DFT results

| Compound | Space group | Case | Theory | Remark | Electron affinity (EA) [eV] | expt. |
|---|---|---|---|---|---|---|
| BeSnSb2 | I-42d, #122 | (001)-oriented surface, top layer half a plane of Sb, then BeSn, from the bulk band edges | DFT-HSE06 | - | 4.36 | - |
| ZrP2S6 | P42/m | (100) surface, ending in P over 2 S, from the bulk band edges | DFT-HSE06 | - | 4.17 | - |
| As2Se2S | R-3m, #166 | (10-14)-oriented surface, top layer As, then Se, from the bulk band edges | r²SCAN+rVV10 | - | 4.45 | - |
| Sr4Fe4O11 | Cmmm, #65 | (021)-oriented surface, top layer O, then Fe4O5, from the bulk band edges | r²SCAN+U | - | 5.37 | - |
| K17Fe5O16 | Cm, #8 | (010)-oriented surface, top layer K, then K and O, from the bulk band edges | DFT-HSE06 | - | -0.88 | - |
| Ca2FeSbO6 | P21/c | (001) surface, ending in Ca2O2 over 2 O, from the bulk band edges | DFT-HSE06 | - | 1.52 | - |
| As2SeS2 | P2_1/c, #14 | (100)-oriented surface, top layer S, then As, from the bulk band edges | r²SCAN+rVV10 | - | 4.35 | - |
| ordered Sr0.2Ca0.8Se | C2/m, #12 | (31-2)-oriented surface, top layer SrCa4Se5, then SrCa4Se5, from the bulk band edges | DFT-HSE06 | - | 2.17 | - |
| Sr2RhRuO6 | R-3 | (10-14) surface, ending in half a plane of O over half a plane of O and Sr2RhRuO2, from the bulk band edges | DFT-HSE06 | - | 4.89 | - |
| RbV3O8 | P2_1/m, #11 | (010)-oriented surface, top layer O (out of VO), then V (out of VO), O, O, RbVO2, O, O and VO, from the bulk band edges | DFT-HSE06 | - | 5.21 | - |
| Sn2Te5 | C2/m | (20-1) surface, ending in Te over Te and Sn, from the bulk band edges | r²SCAN+rVV10 | - | 4.49 | - |
| HP2-SiS2 | P2_1/c, #14 | (100)-oriented surface, top layer half a plane of Si, then 0.5 S (out of 2 S), 1.5 S (out of 2 S), half a plane of Si and S, from the bulk band edges | DFT-HSE06 | - | 3.19 | - |
| petedunnite (CaZnSi2O6) | C2/c, #15 | (11-1)-oriented surface, top layer Si, then 2 O, from the bulk band edges | DFT-HSE06 | - | 1.68 | - |
| Tl2CdSnTe4 | I-42m, #121 | (110)-oriented surface, top layer half a plane of Tl, then Te, from the bulk band edges | DFT-HSE06 | - | 3.64 | - |
| Cu3POSe3 | Cm | (010) surface, ending in Cu over Se, from the bulk band edges | DFT-r2SCAN | - | 4.78 | - |
| Ag2InBS4 | I-4, #82 | (102)-oriented surface, top layer S, then Ag2InBS2, from the bulk band edges | DFT-r2SCAN | - | 4.42 | - |
| Mg5ZnO6 | C2/m, #12 | (10-1)-oriented surface, top layer Mg5ZnO6, then Mg5ZnO6, from the bulk band edges | DFT-HSE06 | - | 0.41 | - |
| ScAl3C3 | P6_3/mmc, #194 | (0001)-oriented surface, top layer half a plane of Sc, then C, from the bulk band edges | DFT-r2SCAN | - | 1.52 | - |
| C36H34N2NiO6 | P-1 | (01-1) surface, ending in H over H (out of C2OH), H, CH, H, H (out of CH2), C2H (out of C3H2), C (out of CN), N (out of CN), CH (out of C3H2), CH (out of CH2), H, C, C2O (out of C2OH) and 3 H, from the bulk band edges | DFT-HSE06 | - | 2.40 | - |
| NiV2Te2O10 | P-1 | (010) surface, ending in Te over O, from the bulk band edges | DFT-HSE06 | - | 4.61 | - |
| fergusonite LuNbO4 | - | (110)-oriented surface, top layer LuO, then O, from the bulk band edges | DFT-r2SCAN | - | 1.82 | - |
| ordered Mg0.4Cd0.6Te0.2S0.8 | I-4m2, #119 | (001)-oriented surface, top layer half a plane of Te, then Cd, from the bulk band edges | DFT-HSE06 | - | 4.85 | - |
| BaPd2O3 | I4_1/amd, #141 | (001)-oriented surface, top layer half a plane of Pd, then BaO3, from the bulk band edges | DFT-HSE06 | - | 1.83 | - |
| Tl3VSe4 | I-43m | (100) surface, ending in 2 Se over Tl3V, from the bulk band edges | DFT-HSE06 | - | 4.12 | - |
| KHoW2O8 | C2/c | (22-1) surface, ending in O over KWO, from the bulk band edges | DFT-HSE06 | 4f levels left out | 2.78 | - |
| β-CoB4O7 | - | (100)-oriented surface, top layer O, then B, from the bulk band edges | r²SCAN+U | - | 5.69 | - |
| Bi2MgS4 | C2/m, #12 | (100)-oriented surface, top layer Bi, then S, from the bulk band edges | DFT-HSE06 | - | 2.31 | - |
| KLiYF5 | P2_1/c, #14 | (010)-oriented surface, top layer F, then Li, from the bulk band edges | DFT-HSE06 | - | 0.31 | - |
| sillenite-type Bi12SiO20 | - | (100)-oriented surface, top layer 2 O, then 4 Bi, from the bulk band edges | DFT-HSE06 | - | 2.41 | - |
| Ba2BiSbO6 | C2/m | (001) surface, ending in half a plane of Bi over O, from the bulk band edges | DFT-HSE06 | - | 0.98 | - |
| FeAs2 | Pnnm | (101) surface, ending in As over Fe, from the bulk band edges | DFT-HSE06 | - | 3.80 | - |
| 4H-SnSe2 | P6_3mc, #186 | (0001)-oriented surface, top layer Se, then Sn, from the bulk band edges | r²SCAN+rVV10 | - | 5.51 | SnSe2 (P-3m1): electron affinity 5.18 eV (n-type) |